formula, space group, functional, result
K₃YNp₂Te₆, "C2/m, No. 12", r²SCAN+rVV10, me* along b 0.47 m_e; electron effective mass in a direction tilted 2 degrees from the a axis 0.55 m_e; electron effective mass me* at 2° from the (001) normal 0.78 m_e
BaSrMgAsP, Cmc21, r²SCAN+rVV10, electron effective mass along the a axis 0.26 m_e; me* along b 0.95 m_e; me*[001] 1.0 m_e